DFT results

With r²SCAN+rVV10, we obtain for the ligand transfer F* + SiCl3(CH3) → Cl* + SiFCl2(CH3), which hands Cl to a top Zr atom (originally bonded to 6 F) on (-111) crystal plane of beta-phase ZrF4, as a surface (A = 1.80 nm² per surface cell) an interatomic Cl-Zr distance in the activated complex (bond made by the reaction) of 2.64 angstrom, an interatomic Si-F distance in the activated complex (bond made by the reaction) of 1.98 angstrom, a Si-Cl separation at the saddle point (bond broken in the reaction) of 2.25 angstrom, a F-Zr separation at the saddle point (bond broken in the reaction) of 2.06 angstrom and an ω_imag at the TS, lower bound on its absolute value of 80 cm-1.